Computed values

clean (111) facet of Cu, full inhibitor layer of (dimethylamino)trimethylsilane (bound by SiMe3(NMe2) → SiC5H14N* + ½ H2), 1.48 nm² cell, 2.7 molecules per nm² by r2SCAN+rVV10 (remark: the full layer is unfavourable at 200 °C and 100 Pa; the full layer's count is a toss-up; this layer may not form) => average C-Cu distance in the surface bonds 2.17 Å, average N-Cu distance in the surface bonds 2.19 Å, mean Q_Bader of a molecule's largest adsorbed fragment -0.25 e, difference in cell dipole moment, inhibited minus uninhibited surface (positive if its positive end points outward) 1.52 e Å